Relaxed structures from a DFT study of B on Al's site at the As core of the perfect 60° dislocation in AlAs (F-43m)

They can include metastable forms and reference structures, such as a clean host or a free molecule. Learned potentials proposed many of the starting structures, and made any amorphous part.

The defect in the dipole's cell (Al287As288B, charge +1, net moment 1 μB), relaxed in r2SCAN:
576
Lattice="18.933 -19.7561 -0.9002 22.6942 19.7561 0.4501 0 0 16.0645" pbc="T T T"
As 24.821 -0.435 -0.262
As 23.016 -3.706 -0.01
Al 18.336 -2.872 -0.024
Al 25.328 -2.869 -0.008
Al 23.19 -6.171 0.124
As 16.095 -3.751 0.074
As 11.25 -1.143 0.051
As 20.663 -16.869 0.21
Al 23.032 -16.031 0.207
As 23.2 -13.564 0.232
Al 25.559 -12.77 0.244
As 25.618 -10.279 0.217
Al 20.938 -9.454 0.215
As 20.88 -6.99 0.15
As 27.971 -6.921 0.182
Al 16.265 -6.198 0.219
Al 30.31 -5.994 0.241
As 30.357 -3.428 0.152
Al 16.136 -16.05 0.268
As 16.287 -13.593 0.327
Al 18.591 -12.747 0.264
As 18.632 -10.287 0.265
Al 27.961 -9.442 0.253
Al 14.069 -9.504 0.385
As 14.011 -7.076 0.391
B 11.553 -3.204 0.397
Al 32.903 -2.764 0.448
As 11.781 -10.316 0.508
Al 9.499 -6.396 0.605
As 40.485 -0.433 0.61
Al 35.976 0.432 0.645
As 7.167 -7.04 0.722
As 9.646 -3.99 0.672
As 33.582 -0.366 0.705
As 36.524 2.853 0.783
Al 5.173 -2.845 0.879
Al 34.489 7.029 0.9
Al 32.188 3.94 0.951
As 32.169 6.34 1.004
As 5.749 -0.419 1.063
Al 8.16 0.364 1.089
Al 1.225 0.452 1.051
As 8.847 2.765 1.134
As 29.925 3.11 1.067
Al 29.858 10.294 1.104
As 11.327 6.02 1.243
Al 27.587 7.086 1.175
As 13.674 9.455 1.246
As 27.555 9.512 1.198
Al 11.349 3.488 1.291
As 25.332 6.191 1.298
Al 13.665 6.937 1.307
As 20.685 9.451 1.33
Al 16.022 10.277 1.311
Al 22.992 10.293 1.298
As 16.092 12.764 1.312
As 23.052 12.753 1.328
Al 25.358 13.609 1.284
As 16.257 2.852 1.443
Al 25.461 3.744 1.359
As 18.413 6.159 1.372
Al 20.725 6.989 1.359
Al 18.453 13.569 1.351
As 18.663 16.035 1.41
As 25.547 16.066 1.366
Al 21.041 16.888 1.414
As 23.218 2.861 1.462
Al 18.569 3.696 1.461
As 14.448 -0.5 1.585
Al 16.697 0.41 1.648
As 21.36 -0.437 1.725
As 28.264 -0.369 1.733
Al 23.624 0.423 1.707
As 19.507 -3.711 2.01
As 26.617 -3.655 2.043
Al 14.867 -2.917 2.012
Al 21.792 -2.877 1.971
Al 30.255 0.915 2.007
As 24.399 -6.976 2.148
Al 28.964 -2.767 2.094
Al 19.549 -16.031 2.227
Al 22.051 -12.738 2.242
As 22.104 -10.27 2.226
Al 24.435 -9.455 2.218
As 17.419 -7.009 2.229
Al 19.702 -6.168 2.15
Al 26.728 -6.137 2.169
As 12.613 -3.772 2.151
As 17.219 -16.898 2.265
As 19.723 -13.571 2.266
As 29.123 -10.321 2.28
Al 17.489 -9.461 2.278
As 31.483 -6.888 2.277
Al 15.191 -12.742 2.351
As 15.203 -10.301 2.382
Al 12.829 -6.221 2.36
Al 33.868 -6.137 2.416
Al 10.633 -9.552 2.537
As 34.038 -3.656 2.464
Al 36.478 -2.867 2.523
As 10.604 -7.149 2.601
As 37.034 -0.442 2.643
Al 39.408 0.425 2.628
Al 8.53 -3.12 2.723
Al 6.065 -6.213 2.751
As 6.202 -3.777 2.831
Al 32.66 0.692 2.753
Al 35.52 3.779 2.81
As 33.227 3.061 2.932
As 35.593 6.205 2.89
As 9.064 -0.737 3.048
As 2.312 -0.406 3.049
Al 31.031 7.103 3.032
Al 4.689 0.45 3.084
As 5.241 2.879 3.112
Al 7.669 3.637 3.146
Al 28.776 3.903 3.103
As 30.997 9.512 3.092
As 7.785 6.125 3.159
As 28.739 6.312 3.165
Al 10.156 6.911 3.235
Al 12.509 10.336 3.236
Al 26.419 10.318 3.221
As 12.675 2.754 3.317
As 14.889 6.142 3.335
Al 24.177 7.013 3.31
As 17.198 9.453 3.327
As 24.132 9.465 3.297
Al 19.529 10.276 3.339
As 26.455 12.759 3.272
Al 21.929 13.585 3.346
As 26.607 2.904 3.37
Al 15.006 3.662 3.415
As 21.893 6.163 3.37
Al 17.222 6.978 3.37
As 19.599 12.743 3.355
As 22.142 16.044 3.412
Al 24.481 16.919 3.389
Al 13.183 0.308 3.497
As 19.769 2.862 3.492
Al 22.051 3.707 3.457
As 17.886 -0.433 3.702
Al 20.16 0.416 3.697
Al 27.046 0.492 3.696
As 24.821 -0.434 3.755
As 23.014 -3.706 4.008
Al 18.286 -2.873 3.976
Al 25.326 -2.868 4.01
Al 23.187 -6.171 4.141
As 16.023 -3.739 4.059
As 20.666 -16.87 4.227
Al 23.036 -16.035 4.225
As 23.202 -13.566 4.249
As 25.619 -10.279 4.236
Al 20.937 -9.452 4.232
As 20.876 -6.988 4.168
As 27.971 -6.92 4.2
Al 16.248 -6.183 4.226
As 30.357 -3.427 4.169
Al 16.136 -16.05 4.286
As 16.288 -13.593 4.346
Al 25.561 -12.772 4.264
Al 18.591 -12.745 4.282
As 18.63 -10.285 4.283
Al 27.961 -9.44 4.272
Al 30.31 -5.994 4.258
Al 11.624 -3.028 4.337
As 11.158 -0.642 4.338
Al 14.054 -9.46 4.384
As 13.977 -7.018 4.368
As 11.781 -10.308 4.526
Al 32.903 -2.764 4.466
Al 9.459 -6.383 4.627
As 40.49 -0.433 4.626
As 7.141 -7.063 4.74
As 9.458 -3.996 4.735
As 33.583 -0.366 4.722
Al 35.977 0.432 4.662
As 36.525 2.853 4.8
Al 5.209 -2.846 4.872
Al 34.49 7.036 4.916
Al 32.188 3.944 4.966
As 32.17 6.344 5.019
As 5.779 -0.43 5.08
Al 8.215 0.337 5.057
Al 1.234 0.449 5.066
As 8.864 2.757 5.144
As 29.926 3.112 5.083
Al 29.844 10.28 5.12
Al 27.581 7.079 5.191
As 27.543 9.502 5.214
Al 11.362 3.48 5.288
As 11.333 6.02 5.258
As 25.327 6.187 5.314
Al 13.666 6.944 5.323
As 13.676 9.461 5.263
As 20.688 9.453 5.345
Al 16.024 10.281 5.328
Al 22.995 10.295 5.313
As 16.093 12.768 5.329
As 23.057 12.754 5.342
Al 25.365 13.612 5.296
Al 25.458 3.741 5.376
As 18.416 6.161 5.388
Al 20.727 6.991 5.376
Al 18.455 13.571 5.367
As 18.665 16.036 5.427
As 25.573 16.066 5.368
Al 21.043 16.889 5.43
As 16.256 2.857 5.457
As 23.216 2.858 5.478
Al 18.567 3.697 5.479
As 14.429 -0.506 5.587
As 21.355 -0.437 5.743
As 28.264 -0.368 5.749
Al 16.673 0.41 5.668
Al 23.62 0.421 5.724
As 19.482 -3.707 6.013
Al 21.774 -2.879 5.979
Al 30.255 0.916 6.022
As 26.615 -3.656 6.061
Al 14.907 -2.907 6.08
Al 28.963 -2.767 6.11
Al 19.551 -16.032 6.243
As 22.103 -10.27 6.243
Al 24.434 -9.456 6.235
As 17.404 -7 6.238
As 24.397 -6.977 6.165
Al 19.69 -6.163 6.163
Al 26.726 -6.137 6.186
As 17.22 -16.897 6.282
As 19.723 -13.57 6.283
Al 22.051 -12.739 6.258
As 29.124 -10.323 6.296
Al 17.481 -9.452 6.291
As 31.484 -6.888 6.293
Al 15.185 -12.725 6.36
As 15.19 -10.28 6.383
Al 12.856 -6.256 6.418
Al 33.868 -6.136 6.432
As 12.723 -3.836 6.372
As 34.04 -3.655 6.481
Al 36.48 -2.867 6.54
Al 10.628 -9.538 6.551
As 10.602 -7.134 6.61
Al 39.412 0.426 6.644
As 37.037 -0.442 6.659
Al 6.054 -6.218 6.771
Al 8.459 -3.104 6.787
Al 32.66 0.693 6.768
Al 35.52 3.782 6.826
As 6.148 -3.783 6.872
As 33.228 3.062 6.947
As 35.592 6.209 6.904
Al 31.031 7.104 7.048
As 9.038 -0.732 7.091
As 2.322 -0.409 7.064
Al 4.705 0.437 7.093
As 5.248 2.869 7.126
Al 28.775 3.902 7.119
As 30.995 9.512 7.108
Al 7.678 3.623 7.154
As 7.79 6.116 7.174
As 28.739 6.311 7.181
Al 10.16 6.908 7.248
Al 26.413 10.315 7.238
As 12.668 2.743 7.326
Al 24.175 7.011 7.327
As 17.198 9.452 7.343
As 24.128 9.462 7.314
Al 12.51 10.336 7.253
As 26.446 12.754 7.291
As 26.606 2.903 7.386
Al 14.996 3.656 7.427
As 14.888 6.139 7.351
As 21.892 6.162 7.387
Al 17.22 6.975 7.385
Al 19.529 10.275 7.354
As 19.601 12.742 7.371
Al 21.932 13.584 7.36
As 22.152 16.044 7.423
Al 24.496 16.916 7.394
Al 13.142 0.287 7.493
As 19.768 2.863 7.509
Al 22.049 3.706 7.475
As 17.882 -0.434 7.718
Al 20.154 0.418 7.714
Al 27.045 0.49 7.712
As 24.818 -0.435 7.771
As 23 -3.705 8.021
Al 18.315 -2.869 8.014
Al 25.317 -2.869 8.023
As 16.069 -3.736 8.115
As 20.668 -16.874 8.241
Al 23.04 -16.041 8.236
Al 20.931 -9.449 8.246
As 20.868 -6.984 8.181
As 27.971 -6.923 8.216
Al 23.181 -6.169 8.155
As 30.357 -3.428 8.185
Al 16.134 -16.042 8.299
As 23.204 -13.571 8.263
Al 25.565 -12.78 8.278
Al 18.588 -12.74 8.295
As 18.623 -10.279 8.296
As 25.62 -10.285 8.251
Al 27.962 -9.445 8.288
Al 16.256 -6.182 8.252
Al 30.31 -5.995 8.275
As 16.282 -13.581 8.357
Al 14.062 -9.478 8.414
As 13.996 -7.047 8.418
Al 11.627 -3.014 8.443
As 11.125 -0.635 8.388
As 11.779 -10.307 8.537
Al 32.903 -2.763 8.481
Al 9.458 -6.386 8.642
As 40.494 -0.435 8.64
As 33.583 -0.365 8.737
Al 35.977 0.433 8.676
As 7.139 -7.066 8.757
As 9.457 -4.001 8.757
As 36.525 2.854 8.814
Al 5.175 -2.845 8.906
Al 34.488 7.037 8.93
Al 32.188 3.942 8.982
As 32.169 6.342 9.035
As 5.772 -0.434 9.109
Al 8.212 0.336 9.101
Al 1.238 0.445 9.08
As 29.926 3.11 9.098
Al 29.842 10.277 9.136
As 8.861 2.754 9.168
Al 27.58 7.077 9.207
As 27.541 9.5 9.231
Al 11.358 3.471 9.298
As 11.333 6.013 9.274
As 25.326 6.185 9.33
Al 13.664 6.939 9.338
As 13.675 9.458 9.279
Al 16.024 10.279 9.344
Al 22.991 10.292 9.33
As 16.094 12.766 9.345
Al 25.357 13.608 9.315
Al 25.457 3.74 9.392
As 18.412 6.156 9.405
Al 20.722 6.987 9.392
As 20.684 9.45 9.362
As 23.051 12.751 9.36
Al 18.456 13.57 9.383
As 18.67 16.035 9.442
As 25.548 16.063 9.395
Al 21.051 16.886 9.443
As 16.248 2.849 9.472
As 23.214 2.857 9.496
Al 18.56 3.691 9.495
As 14.412 -0.52 9.602
Al 16.658 0.4 9.682
Al 23.618 0.42 9.74
As 21.353 -0.438 9.759
As 28.265 -0.369 9.764
Al 21.778 -2.879 10.006
Al 30.256 0.915 10.037
As 19.488 -3.708 10.053
As 26.615 -3.656 10.072
Al 14.903 -2.914 10.117
Al 28.963 -2.767 10.124
Al 24.433 -9.456 10.246
As 24.396 -6.977 10.176
Al 19.693 -6.164 10.185
Al 26.725 -6.138 10.2
As 17.219 -16.897 10.292
Al 19.55 -16.032 10.254
As 19.722 -13.571 10.294
Al 22.05 -12.739 10.269
As 22.102 -10.27 10.254
As 29.124 -10.33 10.314
Al 17.482 -9.452 10.312
As 17.407 -6.999 10.265
As 31.484 -6.891 10.31
Al 15.187 -12.729 10.382
As 15.193 -10.285 10.416
Al 12.854 -6.261 10.449
Al 33.868 -6.139 10.448
As 12.721 -3.842 10.472
As 34.04 -3.657 10.495
Al 10.628 -9.546 10.566
As 10.601 -7.142 10.624
Al 36.48 -2.868 10.554
As 37.036 -0.443 10.673
Al 39.41 0.426 10.654
Al 6.051 -6.223 10.786
Al 8.451 -3.116 10.8
Al 32.66 0.693 10.784
Al 35.52 3.781 10.841
As 6.14 -3.787 10.893
As 35.592 6.208 10.918
As 33.227 3.062 10.963
As 9.035 -0.748 11.142
As 2.315 -0.41 11.086
Al 4.696 0.437 11.113
As 5.243 2.868 11.145
Al 28.776 3.9 11.135
Al 31.031 7.1 11.064
As 30.995 9.508 11.122
Al 7.673 3.617 11.173
As 7.788 6.11 11.195
As 28.739 6.309 11.197
As 12.66 2.735 11.347
Al 10.16 6.897 11.265
Al 24.172 7.008 11.344
As 24.125 9.459 11.33
Al 12.509 10.331 11.27
Al 26.411 10.311 11.254
As 26.442 12.75 11.307
As 26.607 2.903 11.401
Al 14.992 3.648 11.444
As 14.884 6.131 11.367
As 21.888 6.158 11.404
Al 17.216 6.97 11.401
As 17.195 9.447 11.359
Al 19.526 10.272 11.371
As 19.598 12.739 11.388
Al 21.929 13.582 11.378
As 22.146 16.041 11.446
Al 24.486 16.915 11.422
Al 13.145 0.285 11.516
As 19.761 2.857 11.526
Al 22.045 3.702 11.491
As 17.875 -0.441 11.731
Al 20.15 0.411 11.73
Al 27.047 0.491 11.727
As 24.821 -0.435 11.786
As 23.016 -3.707 12.035
Al 18.292 -2.875 12.047
Al 25.327 -2.869 12.039
Al 23.033 -16.033 12.25
As 20.877 -6.99 12.196
As 27.971 -6.922 12.23
Al 23.188 -6.172 12.171
As 16.03 -3.734 12.174
As 30.357 -3.428 12.2
As 20.663 -16.87 12.256
Al 16.136 -16.05 12.314
As 23.2 -13.565 12.277
Al 25.56 -12.773 12.29
Al 18.591 -12.746 12.31
As 18.63 -10.286 12.31
As 25.618 -10.28 12.264
Al 20.936 -9.453 12.261
Al 27.961 -9.443 12.301
Al 16.253 -6.179 12.278
Al 30.31 -5.995 12.289
As 16.287 -13.593 12.372
Al 14.058 -9.471 12.443
As 11.132 -0.657 12.417
As 13.988 -7.032 12.458
Al 11.615 -3.039 12.539
Al 32.903 -2.764 12.496
As 11.781 -10.314 12.551
Al 9.457 -6.406 12.657
As 40.485 -0.433 12.656
Al 35.977 0.432 12.692
As 7.136 -7.074 12.77
As 9.44 -4.02 12.769
As 33.583 -0.366 12.752
As 36.524 2.853 12.83
Al 5.185 -2.85 12.933
Al 34.49 7.031 12.945
Al 32.188 3.942 12.999
As 5.761 -0.434 13.135
Al 8.201 0.312 13.139
Al 1.226 0.45 13.095
As 29.926 3.111 13.115
As 32.17 6.342 13.052
As 8.847 2.733 13.194
Al 27.58 7.074 13.222
As 27.54 9.497 13.246
Al 29.841 10.27 13.15
Al 11.34 3.445 13.317
As 11.329 5.995 13.296
As 25.326 6.184 13.346
As 13.672 9.449 13.296
Al 22.99 10.29 13.347
Al 25.357 13.606 13.332
Al 25.458 3.739 13.407
As 18.408 6.15 13.421
Al 13.659 6.928 13.355
Al 20.72 6.984 13.409
As 20.682 9.447 13.379
Al 16.02 10.274 13.36
As 23.051 12.75 13.377
As 16.091 12.762 13.361
Al 18.453 13.568 13.399
As 25.554 16.061 13.419
As 16.24 2.836 13.491
As 23.215 2.857 13.51
Al 18.555 3.685 13.513
As 18.664 16.033 13.458
Al 21.041 16.887 13.461
As 14.407 -0.525 13.63
Al 16.666 0.389 13.7
As 21.359 -0.44 13.771
As 28.265 -0.369 13.78
Al 23.623 0.421 13.754
Al 21.795 -2.879 14.015
As 19.513 -3.715 14.055
As 26.618 -3.656 14.09
Al 28.965 -2.767 14.141
Al 30.256 0.915 14.052
As 24.399 -6.977 14.194
Al 19.702 -6.171 14.199
Al 26.728 -6.137 14.216
Al 14.835 -2.92 14.186
As 17.219 -16.898 14.311
Al 19.549 -16.031 14.272
As 19.722 -13.571 14.312
Al 22.05 -12.739 14.287
As 22.104 -10.27 14.272
As 29.122 -10.325 14.327
Al 17.489 -9.462 14.325
Al 24.434 -9.455 14.263
As 17.419 -7.011 14.275
As 31.483 -6.89 14.325
Al 15.19 -12.742 14.394
As 15.202 -10.302 14.424
Al 12.839 -6.264 14.497
Al 33.867 -6.138 14.464
As 34.038 -3.656 14.512
Al 10.631 -9.567 14.581
As 10.6 -7.168 14.634
Al 36.477 -2.868 14.571
As 12.609 -3.825 14.66
As 37.034 -0.442 14.69
Al 39.408 0.425 14.673
Al 6.049 -6.239 14.802
Al 8.45 -3.179 14.824
Al 32.66 0.692 14.8
As 6.14 -3.807 14.926
Al 35.521 3.779 14.857
As 35.593 6.205 14.936
As 33.228 3.061 14.979
As 2.301 -0.407 15.101
Al 4.671 0.454 15.121
Al 31.029 7.098 15.082
As 30.993 9.506 15.139
As 9 -0.81 15.194
As 5.236 2.88 15.159
Al 7.665 3.635 15.184
Al 28.775 3.9 15.152
As 7.783 6.123 15.206
As 28.737 6.309 15.214
Al 10.155 6.905 15.275
As 24.127 9.459 15.347
Al 12.508 10.333 15.284
Al 26.412 10.308 15.271
As 26.44 12.746 15.325
As 12.622 2.687 15.389
As 26.607 2.903 15.418
As 14.872 6.109 15.384
As 21.891 6.161 15.419
Al 17.209 6.958 15.417
Al 24.175 7.009 15.359
As 17.19 9.438 15.375
Al 19.523 10.268 15.387
As 19.595 12.736 15.404
Al 21.926 13.581 15.394
Al 24.478 16.917 15.436
As 19.769 2.861 15.54
Al 14.981 3.62 15.468
Al 22.05 3.705 15.505
As 22.139 16.042 15.46
Al 13.214 0.272 15.594
As 17.893 -0.439 15.744
Al 20.163 0.416 15.743
Al 27.047 0.491 15.743
